Computed values

At the transition-state theory on optB88-vdW//r2SCAN+rVV10 level, the reaction N-H* + Ru(PhEt)(Et-chd) → N-Ru(Et-chd)(PhEt·H)* (Ru(PhEt)(Et-chd) = (1-ethyl-1,4-cyclohexadiene)(ethylbenzene)ruthenium) at a full inhibitor layer of butanal (bound by butanal → C4H8O*; 0.9 per nm²) on a-Si3N4 with 4.3 NH2/nm² and 4.3 NH/nm² (cell footprint 1.16 nm², gas pressure set to 10 Pa) (remark: not checked against measurements; an unconfirmed saddle; its edge-sharing tetrahedra may be unusually reactive; one patch of a glass that a learned potential made; the product can fall back, so it assumes a further step that takes 1 s; the slab has a lower form; with estimated vibrations) shows a log10 of the net rate per site in s⁻¹, ignoring competing reactions (150 °C) of -14.9, a log10 of the net rate per site in s⁻¹, ignoring competing reactions (250 °C) of -15.0 and a log10 of the net rate per site in s⁻¹, ignoring competing reactions (350 °C) of -15.1.
According to transition-state theory on optB88-vdW//r2SCAN+rVV10, the reaction Hf(OiPr)4 → Hf(OiPr)3* + OiPr* (Hf(OiPr)4 = tetraisopropoxohafnium) at a full inhibitor layer of butanethiol (bound by BuSH → C4H9S* + ½ H2; 5.7 per nm²), less one molecule per cell, on Ru(0001) (clean surface) (cell footprint 1.57 nm², gas pressure set to 10 Pa) (remark: not checked against measurements; from a constrained structure, not a true saddle; the final products' energy is unknown; with estimated vibrations) has a log10 of the net rate per site in s⁻¹, ignoring competing reactions (150 °C) of -38.1, a log10 of the net rate per site in s⁻¹, ignoring competing reactions (250 °C) of -31.8 and a log10 of the net rate per site in s⁻¹, ignoring competing reactions (350 °C) of -27.5.